DFT results

Calculations on Sc2ZrN3 (Immm) (wavelength: 633, thickness: 10) with PBEsol yield a least plasma energy over polarisations of 5.52 eV, a ratio of the second-greatest to the greatest of the three principal plasma energies of 0.99, a width of the clear window above the lowest plasmon of 0.36 eV, a reflectance at 633 nm of 3 %, a plasmonic quality −ε1/ε2 at 633 nm of 0.00 and a lightness L* of 43.

Calculations on trigonal Nb1 S1 Se1 (#164) with r2SCAN+rVV10 yield a least plasma energy over polarisations of 1.18 eV, a ratio of the second-greatest to the greatest of the three principal plasma energies of 1, a share of sunlight that a flat surface absorbs of 67 %, a transmittance of daylight through a film 10 nm thick of 49 %, a plasmonic quality −ε1/ε2 at 633 nm of 0.00 and a reflectance at 633 nm of 31 %.

Calculations on rhombohedral Co8 Cu1 Zr3 (#160) (wavelength: 633, thickness: 10) with r2SCAN yield a least plasma energy over polarisations of 2.38 eV, a ratio of the second-greatest to the greatest of the three principal plasma energies of 1, a reflectance at 633 nm of 59 %, a plasmonic quality −ε1/ε2 at 633 nm of 0.10, a lightness L* of 80 and a redness a* of 1.

With r2SCAN, we obtain for tetragonal Hf1 N2 Sc1 (#141) a least plasma energy over polarisations of 6.49 eV, a ratio of the second-greatest to the greatest of the three principal plasma energies of 1, a share of sunlight that a flat surface absorbs of 24 %, a transmittance of daylight through a film 10 nm thick of 90 %, a plasmonic quality −ε1/ε2 at 633 nm of 6.90 and a reflectance at 633 nm of 90 %.

With r2SCAN, we obtain for CuAl2-type Ta2Ni (#140) (wavelength: 633, thickness: 10) a least plasma energy over polarisations of 3.73 eV, a ratio of the second-greatest to the greatest of the three principal plasma energies of 0.86, a reflectance at 633 nm of 59 %, a plasmonic quality −ε1/ε2 at 633 nm of 0.08, a lightness L* of 81 and a redness a* of -1.

With r2SCAN, we obtain for cubic S1 Se3 Y3 (#214) a least plasma energy over polarisations of 2.70 eV, a ratio of the second-greatest to the greatest of the three principal plasma energies of 1, a share of sunlight that a flat surface absorbs of 71 %, a transmittance of daylight through a film 10 nm thick of 87 %, a plasmonic quality −ε1/ε2 at 633 nm of 0.00 and a reflectance at 633 nm of 11 %.

With r2SCAN, we obtain for cubic In1 Ni2 O4 (#227) a least plasma energy over polarisations of 1.72 eV, a ratio of the second-greatest to the greatest of the three principal plasma energies of 1, a share of sunlight that a flat surface absorbs of 75 %, a transmittance of daylight through a film 10 nm thick of 80 %, a plasmonic quality −ε1/ε2 at 633 nm of 0.00 and a reflectance at 633 nm of 14 %.

With r2SCAN, we obtain for monoclinic La3 P2 Te1 (#12) a least plasma energy over polarisations of 3.25 eV, a ratio of the second-greatest to the greatest of the three principal plasma energies of 0.98, a share of sunlight that a flat surface absorbs of 67 %, a transmittance of daylight through a film 10 nm thick of 52 %, a plasmonic quality −ε1/ε2 at 633 nm of 0.00 and a reflectance at 633 nm of 28 %.

With PBEsol, we obtain for cubic antiperovskite Ti3TlN (wavelength: 633, thickness: 10) a least plasma energy over polarisations of 1.28 eV, a ratio of the second-greatest to the greatest of the three principal plasma energies of 1, a reflectance at 633 nm of 49 %, a plasmonic quality −ε1/ε2 at 633 nm of 0.00, a lightness L* of 80 and a redness a* of -5.

With r2SCAN, we obtain for trigonal Bi1 Co2 O6 (#162) (wavelength: 633, thickness: 10) a least plasma energy over polarisations of 1.71 eV, a ratio of the second-greatest to the greatest of the three principal plasma energies of 0.61, a reflectance at 633 nm of 21 %, a plasmonic quality −ε1/ε2 at 633 nm of 0.00, a lightness L* of 56 and a redness a* of -4.

With r2SCAN, we obtain for hexagonal Mo1 Nb1 Se4 (#187) a least plasma energy over polarisations of 0.85 eV, a ratio of the second-greatest to the greatest of the three principal plasma energies of 1, a share of sunlight that a flat surface absorbs of 64 %, a transmittance of daylight through a film 10 nm thick of 35 %, a plasmonic quality −ε1/ε2 at 633 nm of 0.00 and a reflectance at 633 nm of 36 %.

Calculations on cubic In3 Se4 (#215) with r2SCAN+rVV10 yield a least plasma energy over polarisations of 3.09 eV, a ratio of the second-greatest to the greatest of the three principal plasma energies of 1, a share of sunlight that a flat surface absorbs of 71 %, a transmittance of daylight through a film 10 nm thick of 90 %, a plasmonic quality −ε1/ε2 at 633 nm of 0.00 and a reflectance at 633 nm of 12 %.

Calculations on Sc4TiN5 (I4/m) (wavelength: 555, thickness: 200) with PBEsol yield a least plasma energy over polarisations of 4.06 eV, a ratio of the second-greatest to the greatest of the three principal plasma energies of 0.94, a width of the clear window above the lowest plasmon of 0.30 eV, a reflectance at 555 nm of 28 %, a plasmonic quality −ε1/ε2 at 555 nm of 0.00 and a lightness L* of 60.3.

With PBEsol, we obtain for orthorhombic As1 Au3 Sr2 (#69) (wavelength: 1550, thickness: 10) a least plasma energy over polarisations of 1.33 eV, a ratio of the second-greatest to the greatest of the three principal plasma energies of 0.93, a reflectance at 1550 nm of 50 %, a plasmonic quality −ε1/ε2 at 1550 nm of 0.00, a lightness L* of 76 and a redness a* of -3.

With r2SCAN+rVV10, we obtain for cubic Ga3 Se4 (#215) a least plasma energy over polarisations of 3.58 eV, a ratio of the second-greatest to the greatest of the three principal plasma energies of 1, a share of sunlight that a flat surface absorbs of 66 %, a transmittance of daylight through a film 10 nm thick of 93 %, a plasmonic quality −ε1/ε2 at 633 nm of 0.00 and a reflectance at 633 nm of 8 %.

With PBEsol, we obtain for monoclinic S6 Sc5 (#12) (wavelength: 633, thickness: 10) a least plasma energy over polarisations of 4.00 eV, a ratio of the second-greatest to the greatest of the three principal plasma energies of 0.87, a width of the clear window above the lowest plasmon of 0.22 eV, a reflectance at 633 nm of 7 %, a plasmonic quality −ε1/ε2 at 633 nm of 0.00 and a lightness L* of 44.

With PBEsol, we obtain for tetragonal Hf1 N1 Nb1 (#129) (wavelength: 555, thickness: 200) a least plasma energy over polarisations of 3.97 eV, a ratio of the second-greatest to the greatest of the three principal plasma energies of 1, a reflectance at 555 nm of 57 %, a plasmonic quality −ε1/ε2 at 555 nm of 0.44, a lightness L* of 79.7 and a redness a* of 1.

With PBEsol, we obtain for cubic In1 N4 Nb3 (#221) (wavelength: 633, thickness: 10) a least plasma energy over polarisations of 7.34 eV, a ratio of the second-greatest to the greatest of the three principal plasma energies of 1, a reflectance at 633 nm of 88 %, a plasmonic quality −ε1/ε2 at 633 nm of 3.91, a lightness L* of 89 and a redness a* of 0.00.

Calculations on tetragonal Bi2 Ir1 O6 (#136) with r2SCAN yield a least plasma energy over polarisations of 1.05 eV, a ratio of the second-greatest to the greatest of the three principal plasma energies of 0.87, a share of sunlight that a flat surface absorbs of 65 %, a transmittance of daylight through a film 10 nm thick of 71 %, a plasmonic quality −ε1/ε2 at 633 nm of 0.00 and a reflectance at 633 nm of 14 %.

Calculations on cubic Ho3 N1 Sn1 (#221) with r2SCAN yield a least plasma energy over polarisations of 4.39 eV, a ratio of the second-greatest to the greatest of the three principal plasma energies of 1, a share of sunlight that a flat surface absorbs of 50 %, a transmittance of daylight through a film 10 nm thick of 46 %, a plasmonic quality −ε1/ε2 at 633 nm of 0.05 and a reflectance at 633 nm of 45 %.

With r2SCAN, we obtain for AlB2 (P6/mmm) a least plasma energy over polarisations of 8.44 eV, a ratio of the second-greatest to the greatest of the three principal plasma energies of 0.80, a share of sunlight that a flat surface absorbs of 23 %, a transmittance of daylight through a film 10 nm thick of 59 %, a plasmonic quality −ε1/ε2 at 250 nm of 0.00 and a reflectance at 250 nm of 32 %.

Calculations on orthorhombic Cd1 Ni2 Sc6 (#71) (wavelength: 267, thickness: 10) with r2SCAN yield a least plasma energy over polarisations of 1.26 eV, a ratio of the second-greatest to the greatest of the three principal plasma energies of 1, a reflectance at 267 nm of 42 %, a plasmonic quality −ε1/ε2 at 267 nm of 0.376, a lightness L* of 76 and a redness a* of 3.

Calculations on tetragonal In1 Zr1 (#123) (wavelength: 930, thickness: 10) with r2SCAN yield a least plasma energy over polarisations of 4.11 eV, a ratio of the second-greatest to the greatest of the three principal plasma energies of 1, a reflectance at 930 nm of 52 %, a plasmonic quality −ε1/ε2 at 930 nm of 0.00, a lightness L* of 73 and a redness a* of 4.

With r2SCAN+rVV10, we obtain for monoclinic Rb2 Sb3 Te6 (#12) (wavelength: 633, thickness: 10) a least plasma energy over polarisations of 0.47 eV, a ratio of the second-greatest to the greatest of the three principal plasma energies of 0.98, a reflectance at 633 nm of 44 %, a plasmonic quality −ε1/ε2 at 633 nm of 0.00, a lightness L* of 74 and a redness a* of -2.